DFT results

PBE+SOC predicts that a sheet of CuGaTe2 (remark: doubtful) has a work function of 5.1 eV.

DFT (PBEsol) gives a nanosheet of TiSSe (+3% in-plane uniaxial strain perpendicular to the shortest lattice vector, other dimensions fixed) a work function of 5.5 eV.

DFT (LDA) predicts that a sheet of Nb2S3Se (remark: doubtful) has a work function of 6.2 eV.

DFT (PBEsol) predicts that a sheet of ZrTiTe4 has a work function of 4.9 eV.

DFT (PBEsol) predicts that a nanosheet of NbW3S8 has a work function of 5.8 eV.

revPBE predicts that a sheet of ZrSnSe4 (+1.5% biaxial strain in its plane) has a work function of 6.0 eV.

DFT (r2SCAN) predicts that a nanosheet of TiSe2 (remark: doubtful) has a work function of 5.4 eV.

rSCAN gives a nanosheet of NbMoS4 a work function of 6.2 eV.

DFT (r2SCAN) predicts that a nanosheet of ordered MoNbSe1.5Te2.5 (remark: doubtful) has a work function of 4.9 eV.

DFT (PBEsol) gives a nanosheet of HfVSe4 (uniaxially strained by +0.5% along a shortest lattice vector) a work function of 5.4 eV.

DFT (PBE) predicts that a nanosheet of Y2CNIBr (remark: doubtful) has a work function of 4.9 eV.

DFT (r2SCAN) predicts that a nanosheet of WReS2Te2 (remark: doubtful) has a work function of 3.6 eV.